Computed values

When a C atom (bonded to 3 H and Ga; one of 3 alike) of intact adsorbed GaMe3 on amorphous HfO2 surface with OH at an areal density of 6.7 nm⁻² (adsorbate coverage of 0.84 per nm²) is calculated with HSE06 ΔSCF on r2SCAN+rVV10 geometries (remark: not checked against measurements; one small patch, and a learned potential made the glass), the chemical shift ΔEb of the C 1s core level relative to C with 3 H and one Ga as bonded neighbours in an isolated Ga(CH3)3 molecule is -2.10 eV. When a C atom (in C2H6N; bonded to 3 H and N; C-N 1.44 Å) of reacted Zr(NMe2)4 (split into C6H18N3Zr (on O and Zr) and C2H6N (on Zr)) on bare monoclinic ZrO2(-111) (coverage 0.75 per nm²) is calculated with PBEsol ΔSCF on r2SCAN+rVV10 geometries (remark: not checked against measurements; other products may be lower), the C 1s core-level shift relative to C bonded to 3 H and N in gas-phase Zr(NMe2)4 is -0.73 eV. We ran r2SCAN ΔSCF on r2SCAN+rVV10 geometries on a C atom (in C3H6O2; bonded to 3 H and C) of reacted EtCOOH (inserted into a surface Si-Si bond) on Si(100)-2×1 surface saturated with H–Si–Si–OH dimers, all oriented the same way within a row (adsorbate coverage of 0.85 per nm²) (remark: not checked against measurements; other products may be lower) and found that its core-level C 1s binding-energy shift (relative to C bonded to 3 H and C in gaseous EtCOOH) is -1.62 eV, its initial-state part of the C 1s shift (relative to C bonded to 3 H and C in gaseous EtCOOH) is 0.01 eV and its final-state (screening) part of the C 1s shift (relative to C bonded to 3 H and C in gaseous EtCOOH) is -1.63 eV. We ran RPBE ΔSCF on r2SCAN+rVV10 geometries on a C atom (bonded to 3 H and C; 1.6 Å above the adsorbate-free surface's top heavy atom) of intact adsorbed C2H6 on O(2×2)/Ru(0001) surface with hcp-site O at 1/4 ML coverage (adsorbate coverage of 0.99 per nm²) (remark: not checked against measurements) and found that its C 1s core-level shift (CLS) referenced to C with 3 H and one C as neighbors in the free C2H6 molecule, with the surface's pre-adsorption work function added is -1.56 eV. When a C atom (in C12H14Hf; bonded to 3 C and Hf; one of 2 alike) of the adsorbed product of the step O-H* + O-Hf(MeCp)2(OMe)* → (O)2Hf(MeCp)2* + MeOH (earlier: Hf(MeCp)2Me(OMe) binds at O-H and loses Me as CH4) on amorphous SiO2 surface with OH at an areal density of 4.1 nm⁻² (adsorbate coverage of 0.69 per nm²) is calculated with r2SCAN ΔSCF on r2SCAN+rVV10 geometries (remark: not checked against measurements; one small patch, and a learned potential made the glass; the surface is metastable, as it has a lower form; the product may have lower forms), the core-level C 1s binding-energy shift (relative to C bonded to 3 C and Hf in gaseous Hf(MeCp)2Me(OMe)) is 0.35 eV, the initial-state part of the C 1s shift (relative to C bonded to 3 C and Hf in gaseous Hf(MeCp)2Me(OMe)) is 0.93 eV and the final-state (screening) part of the C 1s shift (relative to C bonded to 3 C and Hf in gaseous Hf(MeCp)2Me(OMe)) is -0.58 eV. We ran HSE06 ΔSCF on a C atom (bonded to 1 N at 1.54 Å and 3 Si at 1.90 to 1.94 Å; bonded to the added N; 3.7 Å into the 4H-SiC from the interface at the Si face (0001) of 4H-SiC) at a C vacancy with 3 N in place of 3 Si beside it (charge -3; 3.8 Å into the 4H-SiC from the interface at the Si face (0001) of 4H-SiC) in a stack of SiO2/4H-SiC stack with (0001) and (000-1) interfaces (remark: atoms' shifts narrowly missed their lab check; one small model of the interface; includes a wider rearrangement of the stack; atoms move off their sites) and found that its C 1s binding energy minus its average over interior sites of the 4H-SiC without the defect is 0.29 eV. We ran r2SCAN ΔSCF on r2SCAN+rVV10 geometries on a C atom (bonded to O and 2 C, and to 2 Mo of the surface) of intact adsorbed acetylacetone (enol) on clean Mo(110) surface (adsorbate coverage of 0.89 per nm²) (remark: not checked against measurements) and found that its core-level C 1s binding-energy shift (relative to C bonded to O and 2 C in gaseous Hacac, 1.31, 1.38 and 1.49 Å from its heavy neighbours, after adding the adsorbate-free surface's work function) is -2.11 eV, its initial-state part of the C 1s shift (relative to C bonded to O and 2 C in gaseous Hacac, 1.31, 1.38 and 1.49 Å from its heavy neighbours, after adding the adsorbate-free surface's work function) is 1.00 eV and its final-state (screening) part of the C 1s shift (relative to C bonded to O and 2 C in gaseous Hacac, 1.31, 1.38 and 1.49 Å from its heavy neighbours, after adding the adsorbate-free surface's work function) is -3.11 eV. We ran r2SCAN ΔSCF on r2SCAN+rVV10 geometries on a C atom (in C3H7O; bonded to H, O and 2 C) of reacted iPrOH (split into C3H7O (on Al) and H (on N)) on bare AlN(10-10) (coverage 1.08 per nm²) (remark: not checked against measurements; other products may be lower) and found that its core-level C 1s binding-energy shift (relative to C bonded to H, O and 2 C in gaseous iPrOH) is -1.35 eV, its initial-state part of the C 1s shift (relative to C bonded to H, O and 2 C in gaseous iPrOH) is 0.05 eV and its final-state (screening) part of the C 1s shift (relative to C bonded to H, O and 2 C in gaseous iPrOH) is -1.40 eV. We ran PBEsol ΔSCF on r2SCAN+rVV10 geometries on a C atom (bonded to 3 H and N; one of 6 alike) of intact adsorbed ZrCp(NMe2)3 on pristine MgO (100) facet (adsorbate coverage of 0.71 per nm²) (remark: not checked against measurements; a bond of the surface opens) and found that its C 1s core-level shift relative to C bonded to 3 H and N in gas-phase ZrCp(NMe2)3 is -0.70 eV. We ran HSE06 ΔSCF on r2SCAN+rVV10 geometries on a C atom (bonded to 3 H and C) of intact adsorbed EtSH on surface-hydroxylated anatase TiO2(001) (4.7 OH_t/nm²) (adsorbate coverage of 0.78 per nm²) (remark: not checked against measurements; the real surface's full reconstruction is left out) and found that its C 1s core-level shift (CLS) with respect to carbon bonded to 3 H and one C in the free ethanethiol molecule is -0.53 eV. We ran r2SCAN ΔSCF on r2SCAN+rVV10 geometries on a C atom (bonded to H, O and 2 C) of intact adsorbed iPrOH on amorphous Al2O3 surface with OH at an areal density of 7.2 nm⁻² (adsorbate coverage of 0.90 per nm²) (remark: not checked against measurements; one small patch, and a learned potential made the glass; the surface is metastable, as it has a lower form) and found that its core-level C 1s binding-energy shift (relative to C bonded to H, O and 2 C in gaseous iPrOH) is 0.30 eV, its initial-state part of the C 1s shift (relative to C bonded to H, O and 2 C in gaseous iPrOH) is 1.27 eV and its final-state (screening) part of the C 1s shift (relative to C bonded to H, O and 2 C in gaseous iPrOH) is -0.97 eV. When a C atom (bonded to 3 H and N; one of 8 alike) of intact adsorbed Hf(NMe2)4 on bare Rh(111) (coverage 1.01 per nm²) is calculated with r2SCAN ΔSCF on r2SCAN+rVV10 geometries (remark: not checked against measurements), the BE(C 1s) + Φ(adsorbate-free surface) − BE(C 1s, C bonded to 3 H and N in Hf(NMe2)4 gas) is -0.31 eV, the initial-state C 1s binding-energy shift vs. C bound to 3 H and N in gas-phase TDMAH, after adding the adsorbate-free substrate's work function is 2.02 eV and the final-state (screening) part of the C 1s shift (relative to C bonded to 3 H and N in gaseous Hf(NMe2)4, after adding the adsorbate-free surface's work function) is -2.33 eV. When a C atom (in C6H7; bonded to 3 C, and to Ti of the surface) of reacted Pt(MeCp)Me3 (split into C3H9Pt (on Si and Ti) and C6H7 (on Ti)) on pristine (001) facet of C54-type TiSi2 (adsorbate coverage of 0.64 per nm²) is calculated with RPBE ΔSCF on r2SCAN+rVV10 geometries (remark: not checked against measurements; the thin slab distorts; the surface is metastable, as it has a lower form; other products may be lower), the core-level C 1s binding-energy shift (relative to C bonded to 3 C and Pt in gaseous Pt(MeCp)Me3, after adding the adsorbate-free surface's work function) is -2.14 eV. When a C atom (bonded to 2 C and N; one of 2 alike) of intact adsorbed benzotriazole on clean (010) face of orthorhombic NiSi (Pnma, shortest axis b) (adsorbate coverage of 0.89 per nm²) is calculated with PBEsol ΔSCF on r2SCAN+rVV10 geometries (remark: not checked against measurements; the thin slab distorts; the surface is metastable, as it has a lower form), the core-level C 1s binding-energy shift (relative to C bonded to N and 2 C in gaseous benzotriazole, 1.38, 1.40 and 1.41 Å from its heavy neighbours, after adding the adsorbate-free surface's work function) is -0.96 eV. When a C atom (bonded to H and 2 C) of intact adsorbed acetylacetone (enol) on pristine TiN (100) facet (adsorbate coverage of 0.86 per nm²) is calculated with r2SCAN ΔSCF on r2SCAN+rVV10 geometries (remark: not checked against measurements), the core-level C 1s binding-energy shift (relative to C bonded to H and 2 C in gaseous Hacac, after adding the adsorbate-free surface's work function) is -2.89 eV, the initial-state part of the C 1s shift (relative to C bonded to H and 2 C in gaseous Hacac, after adding the adsorbate-free surface's work function) is -0.43 eV and the final-state (screening) part of the C 1s shift (relative to C bonded to H and 2 C in gaseous Hacac, after adding the adsorbate-free surface's work function) is -2.46 eV. When a C atom (bonded to 3 H and N; one of 8 alike) of intact adsorbed Hf(NMe2)4 on bare non-crystalline InGaZnO4 (adsorbate coverage of 0.86 per nm²) is calculated with PBEsol ΔSCF on r2SCAN+rVV10 geometries (remark: not checked against measurements; one small patch, and a learned potential made the glass; partly dissociated, with a bond stretched by over 18%), the C 1s ΔBE (ref.: C bound to 3 H and 1 N in gaseous Hf[N(CH3)2]4) is 0.48 eV.